1. reaction HfCp(NH)* → Hf(NH)* + (Cp)* on Hf/N-terminated HfN(100): rev-vdW-DF2 (remark: this method puts whole depositions too far uphill) reaction energy (each species adsorbed separately) 1.02 eV
2. dissociation of adsorbed Al(N(CH3)2)2(Cp) into Al(N(CH3)2)2 and Cp, both adsorbed, on Al-terminated Ni2Al3(10-11): r2SCAN+rVV10//rev-vdW-DF2 (remark: this method puts whole depositions too far uphill; an adsorbate's ring lies on the surface, and has nearly left its metal) reaction energy (each species adsorbed separately) -0.33 eV
3. the reaction Zr(cyclo[CCHCHCHCH])CpCl2* → ZrCpCl2* + cyclo[CCHCHCHCH]* on Si-terminated ZrSi2(021) (axes c < a < b): RPBE//rev-vdW-DF2 (remark: this method puts whole depositions too far uphill) reaction energy (each species adsorbed separately) -0.38 eV
4. reaction CH2NH* → CHNH* + H* on Al-terminated D023-ZrAl3(110): r2SCAN+rVV10//rev-vdW-DF2 (remark: not checked against measurements) reaction energy (each species adsorbed separately) 0.06 eV